monoclinic ZnSiAsP [Cc]; HSE06 hybrid DFT; valence band complexity factor N_v*K* from HSE06: 1.0; m_h* in the lightest direction (HSE06): 0.23 m_e; largest principal hole effective mass (HSE06): 0.67 m_e; minimum vertical separation between the two highest valence bands near the VBM (HSE06): 0.10 eV; assured hole Fermi surface complexity factor (HSE06): 1.0; assured HSE06 hole DOS effective mass: 0.38 m_e